First-principles data

We ran DFT (r2SCAN) on the (100) surface of intermetallic Y12Pd6Al (space group No. 204) and found that its surface energy σ is 1.23 J/m2. When the (103) surface of PrZnSbO (space group No. 129) is calculated with r2SCAN+rVV10 (remark: may be polar), the surface energy σ is 0.92 J/m2. When the (10-1) surface of hafnium zirconium oxide (HfZr4O) (space group No. 15) is calculated with DFT (r2SCAN), the surface energy σ is 2.09 J/m2. We ran r2SCAN+rVV10 on the (001) surface of HfSe3 (space group P21/m) and found that its surface energy σ is 0.17 J/m2. When the (041) surface of calcium gallium arsenide (Ca5Ga2As6) (space group No. 55) is calculated with r2SCAN+rVV10, the surface energy σ is 0.87 J/m2. We ran DFT (r2SCAN) on the (211) surface of scandium nickel phosphide (ScNi4P2) (space group No. 136) (no spin) and found that its surface energy σ is 1.75 J/m2. When the (11-20) surface of Sm3WO6Cl3 (space group No. 176) is calculated with DFT (r2SCAN), the surface energy σ is 0.60 J/m2. We ran DFT (r2SCAN) on the (100) surface of monoclinic strontium zinc tungstate (remark: perhaps lowered by a distortion) and found that its surface energy σ is 1.07 J/m2. When the (100) surface of sodium zinc oxide (Na2Zn2O3) (space group No. 14) is calculated with DFT (r2SCAN) (remark: perhaps lowered by a distortion), the surface energy σ is 0.77 J/m2. We ran DFT (r2SCAN) on the (100) surface of cobalt nickel silicide (CoNiSi) (space group No. 62) and found that its surface energy σ is 2.12 J/m2. We ran DFT (r2SCAN) on the (10-17) surface of intermetallic Ho2RuZn3 (space group No. 166) and found that its surface energy σ is 1.50 J/m2. When the (310) surface of hafnium niobium nitride (Hf4NbN5) (space group No. 87) is calculated with DFT (r2SCAN), the surface energy σ is 1.61 J/m2. When the (201) surface of RhTe2 (space group Pa-3) is calculated with DFT (r2SCAN), the surface energy σ is 0.56 J/m2. We ran r2SCAN+rVV10 on the (20-3) surface of bismuth magnesium sulfide (Bi4MgS7) (space group No. 8) and found that its surface energy σ is 0.51 J/m2. When the (0001) surface of SrAl2Sb2O7 (space group No. 155) is calculated with r2SCAN+rVV10 (remark: may be polar), the surface energy σ is 2.03 J/m2. When the (001) surface of intermetallic Nd2IrAg (space group No. 11) is calculated with DFT-PBEsol, the surface energy σ is 1.05 J/m2.